We ran HSE06 on Cu2BiSbS2F4 (Amm2) and found that its formation energy is -1.4 eV per atom. When K on the Na site (KNa) in NaBH₃ (P1̄) (1/12 substitution) is calculated with r2SCAN+D3(BJ)-ATM, the substitution energy is -0.1 eV. When In substituting for Ge in KGeCl3 (P21/m) (1 in 6) is calculated with PBEsol, the net spin moment of the cell is 1 μB and the largest spin moment on one atom is 0.233 μB. We ran HSE06 on the (001) surface of AgInSn3 (C2/m) (5.8 Å film) (remark: doubtful) and found that its density of states within about 0.2 eV of the Fermi level is 0.301 states/eV per atom. When Cd₆Se₅Te (P31m) is calculated with PET-OMAD-S (machine-learned potential), the lowest optical phonon at the zone centre (negative if imaginary) is 30.32 cm⁻¹. Experimentally, BiFeO3 (R3c) has an ordered moment of 3.75 μB (for Fe). When BiFeO₃ (R3̄c) is calculated with HSE06, the largest spin moment on one atom is 4.248 μB. We ran r2SCAN+rVV10 on Y3Rh2AgIn3 (P-62m) and found that its density of states within about 0.4 eV of the Fermi level is 0.560 states/eV per atom. We ran HISS on the Li₂PtO₃(010) surface (C2/m) (4.5-Å-thick slab) (remark: doubtful: it includes the strain energy of another functional's geometry) and found that its surface energy is 4.1 J/m². When a substitutional Bi dopant (BiTe) (site 2 of 4) in Te (P2₁2₁2₁) (1/32 substitution) is calculated with optPBE-vdW (remark: doubtful: it includes the strain energy of another functional's geometry), the substitution energy is 0.2 eV. When the Ba₃Pd₇In₂(100) surface (C2/m) (4.7-Å-thick slab) is calculated with r2SCAN+SOC, the work function is 2.9 eV. When a neutral Al vacancy (site 6 of 9) in PtNiAl3 (P3m1) (45-atom cell, from the pure elements) is calculated with rev-vdW-DF2 (remark: doubtful: it includes the strain energy of another functional's geometry), the formation energy is 2.5 eV. We ran PBEsol+D3 on Tl₂AlGaSe₄ (I4̄2m) and found that its mean electron effective mass is 0.30 electron masses. We ran r2SCAN on a neutral Sr vacancy in Sr2LuNbO6 (P21/c) (40-atom cell) and found that its mean outward shift of the defect site's first shell of neighbours is 0.210 Å and its largest shift of a host atom is 0.410 Å. When Fe2Co3Ge (P-3m1) is calculated with PBEsol, the density of states within about 0.4 eV of the Fermi level is 0.999 states/eV per atom, the spin polarisation near the Fermi level is -59.75 % and the largest spin moment on one atom is 2.783 μB. We ran LDA on N on the O site (NO) in SrCu₇O₁₂ (Im3̄) (1/24 substitution) (remark: doubtful: it includes the strain energy of another functional's geometry) and found that its substitution energy is 3.2 eV. When a neutral Ge vacancy (VGe) in GeSi₆ (R3̄m) (42-atom supercell) is calculated with PBEsol (remark: doubtful: a label or description may not fit the structure that was computed), the theoretical gap between filled and empty levels is 0.000 eV.